Simulation summary

wurtzite-type Al0.75Sc0.25N with lanthanum substituted on 16.7% of the cation sites, (0001) thin film under -1% biaxial strain, one quasirandom Al28Sc12La8N48 supercell | r2SCAN+rVV10 | V/N_cation: 25.27 Å3 | unit-cell c/a ratio: 1.580 | mean u parameter: 0.3882 | half the trace of the in-plane stress tensor (tensile positive): -2.3 GPa
Pca2₁ HfO2 with Ga on 12.5% and Nb on 12.5% of the cation sites, 0 GPa, Hf24Ga4Nb4O64 quasirandom supercell, single configuration | r2SCAN+rVV10 | V/N_cation: 32.67 Å3 | average polar anion displacement relative to the fluorite structure: 0.235 Å
oxygen-deficient wurtzite ZnO (2.08% of O sites vacant, no charge compensation), Zn48O47 supercell, zero stress | r2SCAN+rVV10 | V/N_cation: 23.19 Å3 | unit-cell c/a ratio: 1.611 | mean u parameter: 0.3794
GaN with 16.7% cation-site Gd doping in the layered-hexagonal (h-BN-type) phase, layers held planar, 0 GPa, Ga40Gd8N48 quasirandom supercell, single configuration | r2SCAN+rVV10 | V/N_cation: 24.36 Å3 | unit-cell c/a ratio: 1.403
vacancy-compensated Mg-doped Pca2₁ HfO2, Mg on 3.12% of cation sites and vacancies on 1.56% of O sites, biaxially strained (-2%) (001) film, single Hf31MgO63 SQS, coherent polarization reversal through the tetragonal structure | r2SCAN+rVV10 | transition-state cell volume normalised by the number of cation sites: 32.13 Å3 | calculated bandgap (at the transition state): 4.8 eV
wurtzite AlN with Ga on 16.7% of the cation sites and Y on 16.7% of the cation sites, stress-free, one quasi-random Al32Ga8Y8N48 cell | r2SCAN+rVV10 | V/N_cation: 23.17 Å3 | unit-cell c/a ratio: 1.580 | mean u parameter: 0.3856
layered hexagonal (held flat) Al0.67Sc0.33N with Mg on 18.8% of the cation sites and compensating vacancies on 6.25% of the N sites, stress-free, one quasi-random Al23Sc16Mg9N45 cell | r2SCAN+rVV10 | V/N_cation: 22.87 Å3 | unit-cell c/a ratio: 1.220
vacancy-compensated Pb-doped Pca2₁ HfO2, Pb on 3.12% of cation sites and vacancies on 1.56% of O sites, 0 GPa, Hf31PbO63 quasirandom supercell, single configuration | r2SCAN+rVV10 | V/N_cation: 33.28 Å3 | average polar anion displacement relative to the fluorite structure: 0.285 Å
antipolar orthorhombic (Pbca) ZrO2 with Ge on 6.25% of the cation sites, clamped to the polar phase's (111) plane at -1% biaxial strain, in its own lowest orientation, one quasi-random Zr30Ge2O64 cell | r2SCAN+rVV10 | V/N_cation: 33.18 Å3 | half the trace of the in-plane stress tensor (tensile positive): -1.0 GPa
polar orthorhombic (Pca21) HfO2 with Ce on 6.25% of the cation sites, clamped to the polar phase's (111) plane at -2% biaxial strain, in its own lowest orientation, one quasi-random Hf30Ce2O64 cell | r2SCAN+rVV10 | V/N_cation: 32.88 Å3 | half the trace of the in-plane stress tensor (tensile positive): -8.3 GPa
wurtzite AlN with Sc on 41.7% of the cation sites, with the dopants filling whole columns along c, stress-free, Al28Sc20N48 cell, lowest unconstrained path found for polarization reversal in 48 formula units | r2SCAN+rVV10 | transition-state cell volume normalised by the number of cation sites: 23.21 Å3 | c/a (TS): 1.396 | calculated bandgap (at the transition state): 2.0 eV
zinc blende GaN with Mg on 25% of the cation sites and Ta on 12.5% of the cation sites, stress-free, one quasi-random Ga30Mg12Ta6N48 cell | r2SCAN+rVV10 | V/N_cation: 24.11 Å3
P42/nmc tetragonal HfO2, Ba on 3.12% of cation sites, compensating O vacancies on 1.56% of O sites, polar-phase (111) in-plane lattice, ε_∥ = +1%, this phase in its lowest-energy epitaxial orientation, single quasirandom Hf31BaO63 supercell | r2SCAN+rVV10 (remark: the tetragonal cell is distorted, and is tetragonal only on average) | V/N_cation: 33.50 Å3 | half the trace of the in-plane stress tensor (tensile positive): 2.3 GPa
antipolar orthorhombic (Pbca) ZrO2 with Gd on 18.8% of the cation sites and compensating vacancies on 4.69% of the O sites, stress-free, one quasi-random Zr26Gd6O61 cell | r2SCAN+rVV10 (remark: the antipolar phase is strongly distorted; a more distorted form of the stress-free antipolar phase is lower) | V/N_cation: 34.81 Å3
antipolar orthorhombic (Pbca) Hf0.5Zr0.5O2 with Al on 6.25% of the cation sites, Ge on 3.12% of the cation sites and compensating vacancies on 1.56% of the O sites, stress-free, one quasi-random Zr15Hf14Al2GeO63 cell | r2SCAN+rVV10 | V/N_cation: 32.69 Å3
polar orthorhombic (Pca21) ZrO2 with Al on 6.25% of the cation sites, compensating vacancies on 1.56% of the O sites and uncompensated vacancies on 3.12% of the O sites, stress-free, one quasi-random Zr30Al2O61 cell | r2SCAN+rVV10 | V/N_cation: 33.30 Å3 | average polar anion displacement relative to the fluorite structure: 0.253 Å